Calculated properties

bilayer of WSSe (S-W-Se from the bottom) on MoSSe (S-Mo-Se from the bottom) in AbA AbA stacking, stacking listed bottom to top, anions in uppercase, layers strained to a common in-plane lattice constant / optB86b-vdW (remark: not checked against measurements) / electrostatic potential difference (vacuum above minus vacuum below): 1438.1 mV
3-layer stack of GaSe in AbbA CaaC AbbA stacking, registry given bottom first, anions in caps / HSE06-D3(BJ) on r²SCAN+rVV10 geometries (remark: not checked against measurements) / electrostatic potential difference (vacuum above minus vacuum below): 0.0 mV / out-of-plane 2D polarisation (positive upwards): 0.000 pC/m
AbA CaC configuration of single-layer MoSSe atop single-layer WSe2 with the S face of the S-Mo-Se sandwich in contact, stacking listed bottom to top, anions in uppercase, layers strained to a common in-plane lattice constant / rev-vdW-DF2 (remark: not checked against measurements) / electrostatic potential difference (vacuum above minus vacuum below): 654.4 mV / interlayer shear mode (SM) frequency for rigid layers: 16.6 cm⁻¹ / rigid-layer compressional mode frequency: 29.7 cm⁻¹
bilayer of α-In2Se3 (fourfold side down) midway between AbBcA BaAcB and AbBcA CbBaC stacking, registry given bottom first, anions in caps / rev-vdW-DF2 (remark: not checked against measurements; rough, as the gap is nearly or fully closed; a layer's own planes slip at some shifts, so it may keep its form only by symmetry) / electrostatic potential difference (vacuum above minus vacuum below): -1882.5 mV
a parallel bilayer of HfS2 on GaS midway between AbbA BcA and AbbA CaB stacking, sites lettered from the bottom, anions in capitals, strained to a common lattice / rev-vdW-DF2 (remark: not checked against measurements) / electrostatic potential difference (vacuum above minus vacuum below): -26.7 mV
MoS2/WS2/WS2 trilayer with AbA CaC AcA stacking (bottom to top), stacking listed bottom to top, anions in uppercase, layers strained to a common in-plane lattice constant / HSE06-D3(BJ) on r²SCAN+rVV10 geometries (remark: not checked against measurements) / electrostatic potential difference (vacuum above minus vacuum below): 74.3 mV / out-of-plane 2D polarisation (positive upwards): 0.658 pC/m
a parallel bilayer of WSe2 in AbA BcB stacking, at -4% biaxial strain, sites lettered from the bottom, anions in capitals / rev-vdW-DF2 (remark: not checked against measurements) / electrostatic potential difference (vacuum above minus vacuum below): -37.0 mV / interlayer shear mode (SM) frequency for rigid layers: 14.0 cm⁻¹ / rigid-layer compressional mode frequency: 24.9 cm⁻¹ / energy spacing between the highest and second-highest valence bands at K: 43 meV / difference in mean electrostatic potential at the atomic sites (upper layer minus lower): -34.1 mV
untwisted (0°) bilayer of CdBr2 atop InSe with the bottom-to-top stacking sequence AbbA BcA, stacking listed bottom to top, anions in uppercase, layers strained to a common in-plane lattice constant / rev-vdW-DF2 (remark: not checked against measurements) / electrostatic potential difference (vacuum above minus vacuum below): 58.9 mV / interlayer shear mode (SM) frequency for rigid layers: 12.6 cm⁻¹ / rigid-layer compressional mode frequency: 24.6 cm⁻¹
a 5-layer stack of WS2 in AbA BcB CaC BcB CbC stacking, sites lettered from the bottom, anions in capitals / HSE06-D3(BJ) on r²SCAN+rVV10 geometries (remark: not checked against measurements) / electrostatic potential difference (vacuum above minus vacuum below): -48.5 mV / out-of-plane 2D polarisation (positive upwards): -0.429 pC/m
bilayer of H-WSTe (S-W-Te from the bottom) on MoSe2 in AbA AbA stacking, stacking listed bottom to top, anions in uppercase, layers strained to a common in-plane lattice constant / rev-vdW-DF2 (remark: not checked against measurements) / electrostatic potential difference (vacuum above minus vacuum below): 1366.5 mV
antiparallel two-layer stack with HfSe2 below, SnSe2 above and atomic planes ordered AbC BaC from the bottom up, stacking listed bottom to top, anions in uppercase, layers strained to a common in-plane lattice constant / rev-vdW-DF2 (remark: not checked against measurements) / electrostatic potential difference (vacuum above minus vacuum below): -82.8 mV / interlayer shear mode (SM) frequency for rigid layers: 11.3 cm⁻¹ / rigid-layer compressional mode frequency: 26.7 cm⁻¹
antiparallel PtSe2 homobilayer with the stacking sequence AbC AcB, biaxially strained by +4%, stacking written from the bottom layer up, anion sites capitalized / HSE06-D3(BJ) on r²SCAN+rVV10 geometries (remark: not checked against measurements) / electrostatic potential difference (vacuum above minus vacuum below): 90.5 mV
antiparallel HfS2 homobilayer with the stacking sequence AbC AcB, under a normal load of 8 GPa, stacking sequence read from the bottom, uppercase = anion / optB86b-vdW (remark: not checked against measurements) / electrostatic potential difference (vacuum above minus vacuum below): 10.2 mV / interlayer shear mode (SM) frequency for rigid layers: 28.4 cm⁻¹ / rigid-layer compressional mode frequency: 65.2 cm⁻¹ / difference in mean electrostatic potential at the atomic sites (upper layer minus lower): -2.0 mV
monolayer H-MoSTe (S-Mo-Te from bottom to top) on monolayer MoSe2 with AbA BaB stacking, stacking listed bottom to top, anions in uppercase, layers strained to a common in-plane lattice constant / optB86b-vdW (remark: not checked against measurements) / electrostatic potential difference (vacuum above minus vacuum below): 1379.8 mV / interlayer shear mode (SM) frequency for rigid layers: 16.4 cm⁻¹ / rigid-layer compressional mode frequency: 31.2 cm⁻¹
a parallel bilayer of PtSe2 on ZrS2 in AbC AbC stacking, sites lettered from the bottom, anions in capitals, strained to a common lattice / optB86b-vdW (remark: not checked against measurements) / electrostatic potential difference (vacuum above minus vacuum below): 39.2 mV / interlayer shear mode (SM) frequency for rigid layers: 20.4 cm⁻¹ / rigid-layer compressional mode frequency: 33.7 cm⁻¹
6-layer MoSe2 slab with the stacking sequence AbA BcB AbA BcB AbA BcB, registry given bottom first, anions in caps / HSE06-D3(BJ) on r²SCAN+rVV10 geometries (remark: not checked against measurements) / electrostatic potential difference (vacuum above minus vacuum below): -47.2 mV / out-of-plane 2D polarisation (positive upwards): -0.418 pC/m
1L MoSSe (Se-Mo-S, Se side down) on 1L MoSe2 in the AbA CbC configuration, stacking listed bottom to top, anions in uppercase, layers strained to a common in-plane lattice constant / HSE06-D3(BJ) on r²SCAN+rVV10 geometries (remark: not checked against measurements) / electrostatic potential difference (vacuum above minus vacuum below): -766.3 mV
single-layer H-MoTe2 capped with an antiparallel PtS2 monolayer in the AbA BaC arrangement, stacking listed bottom to top, anions in uppercase, layers strained to a common in-plane lattice constant / HSE06-D3(BJ) on r²SCAN+rVV10 geometries (remark: not checked against measurements) / electrostatic potential difference (vacuum above minus vacuum below): -176.8 mV
a 3-layer stack of H-MoTe2 in AbA CaC AbA stacking, sites lettered from the bottom, anions in capitals / HSE06-D3(BJ) on r²SCAN+rVV10 geometries (remark: not checked against measurements) / electrostatic potential difference (vacuum above minus vacuum below): 0.0 mV / out-of-plane 2D polarisation (positive upwards): 0.000 pC/m
5L-MoS2 in the AbA BcB AbA BaB AcA configuration, registry given bottom first, anions in caps / HSE06-D3(BJ) on r²SCAN+rVV10 geometries (remark: not checked against measurements) / electrostatic potential difference (vacuum above minus vacuum below): -49.9 mV / out-of-plane 2D polarisation (positive upwards): -0.442 pC/m
a bilayer of H-WSTe (Te-W-S from the bottom) on WSe2 in AbA CbC stacking, sites lettered from the bottom, anions in capitals, strained to a common lattice / optB86b-vdW (remark: not checked against measurements) / electrostatic potential difference (vacuum above minus vacuum below): -1284.7 mV / interlayer shear mode (SM) frequency for rigid layers: 7.3 cm⁻¹ / rigid-layer compressional mode frequency: 22.8 cm⁻¹
5-layer stack of BN in Ab Bc Ab Bc Ab stacking, registry given bottom first, anions in caps / HSE06-D3(BJ) on r²SCAN+rVV10 geometries (remark: not checked against measurements) / electrostatic potential difference (vacuum above minus vacuum below): 0.0 mV / out-of-plane 2D polarisation (positive upwards): 0.000 pC/m
4-layer stack of InSe in AbbA CaaC AccA CaaC stacking, registry given bottom first, anions in caps / HSE06-D3(BJ) on r²SCAN+rVV10 geometries (remark: not checked against measurements) / electrostatic potential difference (vacuum above minus vacuum below): -0.6 mV / out-of-plane 2D polarisation (positive upwards): -0.005 pC/m
parallel bilayer of HfS2 on H-MoTe2 in AbA AbC stacking, stacking listed bottom to top, anions in uppercase, layers strained to a common in-plane lattice constant / HSE06-D3(BJ) on r²SCAN+rVV10 geometries (remark: not checked against measurements) / electrostatic potential difference (vacuum above minus vacuum below): -157.6 mV
a 3-layer stack of GaS in AbbA BaaB AbbA stacking, sites lettered from the bottom, anions in capitals / HSE06-D3(BJ) on r²SCAN+rVV10 geometries (remark: not checked against measurements) / electrostatic potential difference (vacuum above minus vacuum below): 0.0 mV / out-of-plane 2D polarisation (positive upwards): 0.000 pC/m
antiparallel PtS2 homobilayer with the stacking sequence AbC AcB, under a normal load of 1 GPa, stacking sequence read from the bottom, uppercase = anion / optB86b-vdW (remark: not checked against measurements) / electrostatic potential difference (vacuum above minus vacuum below): 121.3 mV / interlayer shear mode (SM) frequency for rigid layers: 23.2 cm⁻¹ / rigid-layer compressional mode frequency: 36.4 cm⁻¹ / difference in mean electrostatic potential at the atomic sites (upper layer minus lower): 112.1 mV
parallel bilayer of SnS2 on GaS midway between AbbA BcA and AbbA CaB stacking, stacking listed bottom to top, anions in uppercase, layers strained to a common in-plane lattice constant / rev-vdW-DF2 (remark: not checked against measurements) / electrostatic potential difference (vacuum above minus vacuum below): -40.7 mV
an antiparallel bilayer of H-WTe2 on H-MoTe2 in AbA CbC stacking, sites lettered from the bottom, anions in capitals, strained to a common lattice / HSE06-D3(BJ) on r²SCAN+rVV10 geometries (remark: not checked against measurements) / electrostatic potential difference (vacuum above minus vacuum below): 28.6 mV
parallel bilayer of GaSe-type AlS on H-MoTe2 midway between AbA BccB and AbA CaaC stacking, stacking listed bottom to top, anions in uppercase, layers strained to a common in-plane lattice constant / HSE06-D3(BJ) on r²SCAN+rVV10 geometries (remark: not checked against measurements) / electrostatic potential difference (vacuum above minus vacuum below): 57.4 mV
a parallel bilayer of SnSe2 on GaSe in AbbA CaB stacking, sites lettered from the bottom, anions in capitals, strained to a common lattice / rev-vdW-DF2 (remark: not checked against measurements) / electrostatic potential difference (vacuum above minus vacuum below): -28.7 mV / interlayer shear mode (SM) frequency for rigid layers: 13.6 cm⁻¹ / rigid-layer compressional mode frequency: 24.5 cm⁻¹
parallel bilayer of CdI2-type ZnCl2 on H-MoTe2 in AbA AbC stacking, stacking listed bottom to top, anions in uppercase, layers strained to a common in-plane lattice constant / HSE06-D3(BJ) on r²SCAN+rVV10 geometries (remark: not checked against measurements) / electrostatic potential difference (vacuum above minus vacuum below): 75.1 mV
antiparallel bilayer of PtSe2 on HfSe2 in AbC CbA stacking, stacking listed bottom to top, anions in uppercase, layers strained to a common in-plane lattice constant / HSE06-D3(BJ) on r²SCAN+rVV10 geometries (remark: not checked against measurements) / electrostatic potential difference (vacuum above minus vacuum below): 77.7 mV